cubic magnesium telluride (space group Fm-3m), +4.5% biaxial strain in the (111) plane, other dimensions held by DFT-r2SCAN → energy relative to the unstrained cell 37.04 meV/atom, mean in-plane stress, positive in tension 4.565 GPa